- Au4O5W (I4, tetragonal): r2SCAN+U net magnetic moment μ 0.00 Bohr magnetons per atom
- AlCd2CuTe4 (I-4, tetragonal): an optimally tuned hybrid with spin-orbit coupling theoretical band gap 1.95 eV
- HfO2 (001) surface (C2/m, monoclinic): r2SCAN meta-GGA specific surface energy 0.83 J m⁻²
- CsFeAlH6 (P312), (10-12) surface, no spin: r2SCAN+rVV10 (remark: may be polar) specific surface energy 0.57 J m⁻²